DFT results

* Al2 Sc1 Te4 [Imma]: BLYP calculated bandgap energy 0.00 eV
* Au1 Bi1 Ca1 Se3 [P2$_{1}$/m]: PET-OMAD-S (machine-learned potential) enthalpy of formation -0.75 eV/atom
* TiPdP, (001) film, about 11 Å thick (on the ordered crystal's own axes), with Zr for the outermost Ti: PBEsol DOS within ~0.2 eV of E$_{F}$ 0.743 states/eV per atom
* CaSnP2O8 [C2/m]: HSE06 calculated widest band gap in the vicinity of the Fermi level 5.528 eV, calculated energy separation between the highest filled and lowest empty states 5.528 eV
* Cd3Se2Te [I-4m2], neutral Se interstitial, 30-atom cell, from the pure elements: HSE06 E$_{form}$ 1.24 eV
* Bi1 Se3 Te4 Y8 [R-3m]: r2SCAN cell parameter a 8.517 Å, unit-cell parameter c 21.12 Å
* Cr3 S8 Ta1 [R-3m], V$_{\mathrm{S}}$[0] defect (next to 3 Cr), relative to the pure elements, supercell of 24 atoms: SevenNet-0 (machine-learned potential) E$_{form}$ 0.75 eV
* Ag1 S2 Sb1 [P2/c], (010) face, d$_{slab}$ = 11.4 Å: LDA CBM depth below vacuum 4.10 eV
* Ba4SbBr5 [C2/m], (110) surface, 4.7 Å film: PBEsol CBM depth below vacuum 2.94 eV
* Bi2 Ti1 [I4/mcm], (101) face, d$_{slab}$ = 11.2 Å: HSE06 DOS within ~0.2 eV of E$_{F}$ 0.494 states/eV per atom
* cubic Laves phase TiCo$_{2}$: TASK DOS within ~0.4 eV of E$_{F}$ 1.270 states/eV per atom
* Ir1 Na1 S2 [P-3m1], (11-20) face, d$_{slab}$ = 7.3 Å: SCAN+rVV10 E$_{vac}$ − E$_{VBM}$ 4.68 eV